Simulation summary

Task: estimate the r2SCAN+rVV10//rev-vdW-DF2 result for *CCH2OH → *CCHOH + *H over Ru(0001) (remark: the same calculation in rev-vdW-DF2 missed its lab check).
Answer: activation energy (E_a) relative to the adsorbed reactant state 0.13 eV